DFT results

La$_{3}$In$_{4}$Ge (space group I4/mcm, no. 140) by r2SCAN → ρλ product along the least favorable axis 31.5 ×10⁻¹⁶ Ω m²